Computed values

optB86b-vdW run on CdHg2Te3 (space group Cmc21, #36) (remark: doubtful: it includes the strain energy of another functional's geometry) finished: E_mix (ref. CdTe and HgTe, both P63mc) = 3.519 meV atom⁻¹